orthorhombic Al2GaPAs2(010) (Imm2), d_slab = 18.0 Å
functional: PET-OMat-S (machine-learned potential)
specific surface energy: 0.73 J/m²

InGaO3 (Cm)
functional: SevenNet-l3i5 (machine-learned potential)
E_form: -1.62 eV/atom

rhombohedral Bi2SSeTe (R3m), 2D sheet, 2-layer-thick film
functional: PBE+D3
computed minimum vertical band gap: 0.550 eV

rhombohedral Al2Ga3As4Sb (R3m), neutral vacant Al site (next to 4 As), supercell size: 30 atoms
functional: DFT-PBEsol
mean outward displacement of first-shell atoms from the defect site: -0.225 angstrom
maximum change in position of a host atom: 0.316 angstrom

Co2B (I4/mcm), (101) surface, 4.8 Å film
functional: DFT-PBE
density of electronic states g(E) within roughly 0.2 eV on either side of the Fermi level: 1.276 states/eV per atom
spin polarization near E_F: -62.70 %
maximum site-projected spin moment: 1.254 Bohr magnetons

TiTaC (Imma), neutral Ta vacancy, 24-atom cell, from the pure elements
functional: PET-OMAD-S (machine-learned potential)
formation energy E_f: 4.53 eV

trigonal AlGaAsSb(11-20) (P3m1), d_slab = 4.2 Å
functional: DFT (LDA)
electron affinity: 4.04 eV

tetragonal NiCoGeSi(110) (P4mm), d_slab = 6.6 Å
functional: DFT-PBE
density of electronic states g(E) within roughly 0.2 eV on either side of the Fermi level: 0.662 states/eV per atom

anatase TiO2, N at the O position, +2.4% equibiaxial strain parallel to (001), N doping level 12.5%
functional: DFT-PBE
remark: doubtful
maximum site-projected spin moment: 0.556 Bohr magnetons

monoclinic SnGeSi10 (Cm), neutral vacant Si site (site 2 of 6), pure-element reservoirs, 36-atom supercell
functional: DFT-PBE
remark: doubtful
formation energy E_f: 2.10 eV

Y2HfO5 (Cmcm), (001) surface, 16.3 Å film
functional: DFT-PBE
ionization energy: 4.36 eV

rhombohedral FeNaO2(11-20) (R-3m), d_slab = 7.1 Å
functional: DFT (LDA)
WF: 3.46 eV

trigonal ordered Bi2Te0.25Se0.75 (P3m1), In at the Bi position (site 6 of 8), 1 out of 32
functional: r2SCAN+D3(BJ)-ATM
remark: doubtful: it includes the strain energy of another functional's geometry
substitution energy E_sub: 0.43 eV

hexagonal ZrN(10-10) (P63/mmc), d_slab = 11.0 Å
functional: DFT-PBE
WF: 3.41 eV
measured: ZrN (Fm-3m): work function 3.9 eV

rhombohedral ordered Hg0.5Cd0.5(11-20) (R-3m), d_slab = 7.1 Å
functional: DFT-PBE
WF: 4.09 eV

antifluorite Be2B (Fm-3m)
functional: DFT-PBEsol
density of electronic states g(E) within roughly 0.4 eV on either side of the Fermi level: 0.248 states/eV per atom

GaGeTe, sheet
functional: DFT-PBEsol
ionization energy: 5.02 eV

monoclinic Bi2Sb2SeSTe4 (Cm), 2D sheet, 2-layer-thick film
functional: PBE+D3(BJ)
harmonic average of the effective mass of holes over crystal directions: 0.428 m₀

CoAuSi2 (Pmn21), Cu substituting for Au, 12.5% Cu
functional: DFT-PBE
density of electronic states g(E) within roughly 0.4 eV on either side of the Fermi level: 0.364 states/eV per atom

monoclinic Ga3SeS2 (C2/m), 2D sheet, 1-layer-thick film
functional: r2SCAN+rVV10
E_form: -0.73 eV/atom

monoclinic BiSnSbTe4 (C2/m), 2D sheet, 2-layer-thick film
functional: DFT (r2SCAN)
electron band mass: 0.13 m₀

WCo2Ni2Si7 (R3m)
functional: DFT-PBE
remark: doubtful: it includes the strain energy of another functional's geometry
E_form: -0.30 eV/atom

PbS (P63mc), (10-10) surface, 10.7 Å film
functional: DFT-PBE
electron affinity: 4.15 eV
measured: PbS (Fm-3m): electron affinity 4.6 eV (300 K)

rhombohedral SnBaF6 (R-3), Bi at the Sn position, 1 out of 4
functional: DFT-PBEsol
remark: doubtful
substitution energy E_sub: 2.71 eV